Calculated properties

1. cubic V<sub>6</sub>Pt<sub>7</sub>Ga<sub>16</sub> [No. 225]: DFT (PBE) formation energy per atom -0.31 eV atom⁻¹
2. rhombohedral GeSi<sub>9</sub> [No. 160]: DFT-LDA formation energy per atom 0.01 eV atom⁻¹